Calculated properties

* GeSc2Se4, two-dimensional crystal: DFT-HSE06 (remark: doubtful) E_vac − E_VBM 5.22 eV
* AsSbSTe2, two-dimensional crystal: DFT-HSE06 (remark: doubtful) E_vac − E_VBM 5.96 eV
* gallium selenide, two-dimensional crystal, in the GaTe lattice: DFT-PBEsol E_vac − E_VBM 5.59 eV
* ordered MoS0.5Se1.5, two-dimensional crystal, under an in-plane biaxial strain of +0.75%: PBE0@PBE (remark: doubtful) E_vac − E_VBM 6.20 eV
* MoSeTe, two-dimensional crystal: DFT-r2SCAN (remark: doubtful) E_vac − E_VBM 4.15 eV
* GeSe, sheet, -1.5% biaxial strain in its plane: DFT-PBEsol E_vac − E_VBM 4.01 eV
* Sc2SSeTe, two-dimensional crystal: DFT (LDA) E_vac − E_VBM 5.78 eV
* SnHf2S3Se3, two-dimensional crystal: DFT-PBE E_vac − E_VBM 5.96 eV
* Na2H6SnSe6, two-dimensional crystal: DFT-PBEsol E_vac − E_VBM 5.39 eV
* Bi5SbTe9, two-dimensional crystal, under an in-plane biaxial strain of +1%: DFT-PBEsol E_vac − E_VBM 5.31 eV
* ordered W0.5Mo0.5S2, two-dimensional crystal, uniaxial strain εyy = +3%, y in-plane and ⊥ shortest lattice vector: DFT-PBEsol E_vac − E_VBM 5.85 eV
* BiSb3Te6, two-dimensional crystal, under an in-plane biaxial strain of +2%: RPBE+D3 E_vac − E_VBM 4.94 eV